Computed values

formula  space group  case  method  formation energy of a neutral vacancy of the highest-electronegativity element, including the random phase approximation correction [eV]
β-B2O3  Cmc21  neutral O vacancy  r2SCAN with the RPA's correction  6.26